First-principles data

compound; space group; theory; result
Co1 Cu1 F3; R3̄c, no. 167; r²SCAN+U; "largest altermagnetic splitting 0.02 eV; lead of the best altermagnetic order over the best other 6.6 meV per magnetic atom"
Cu1 F4 Fe2 O2; P4₂/mnm, no. 136; r²SCAN+rVV10; "largest altermagnetic splitting 0.46 eV; mean altermagnetic splitting 0.059 eV; lead of the best altermagnetic order over the best other 20.5 meV per magnetic atom"
NiGaVO5; C2/c; r²SCAN+U; "largest altermagnetic splitting 0.24 eV; mean altermagnetic splitting 0.052 eV; lead of the best altermagnetic order over the best other -0.1 meV per magnetic atom"
Cl4 Mn1 Zn1; Fdd2, no. 43; r²SCAN+U; "largest altermagnetic splitting 0.46 eV; mean altermagnetic splitting 0.069 eV; lead of the best altermagnetic order over the best other 2.1 meV per magnetic atom"
Mn1 P2 Zn2; Fdd2, no. 43; r²SCAN+rVV10; "largest altermagnetic splitting 0.37 eV; mean altermagnetic splitting 0.059 eV; lead of the best altermagnetic order over the best other 78.6 meV per magnetic atom"
Ca2 Fe1 O6 Re1; P2₁/c, no. 14; DFT (r2SCAN); "largest altermagnetic splitting 0.20 eV; mean altermagnetic splitting 0.040 eV; lead of the best altermagnetic order over the best other 10.4 meV per magnetic atom"
F1 O5 Rb1 Ru2; Cm, no. 8; r²SCAN+rVV10; "largest altermagnetic splitting 0.27 eV; mean altermagnetic splitting 0.086 eV; lead of the best altermagnetic order over the best other 0.0 meV per magnetic atom"
Br4 Mn1 Ni1; P2₁2₁2, no. 18; r²SCAN+U+rVV10; "largest altermagnetic splitting 0.35 eV; mean altermagnetic splitting 0.049 eV; lead of the best altermagnetic order over the best other 4.2 meV per magnetic atom"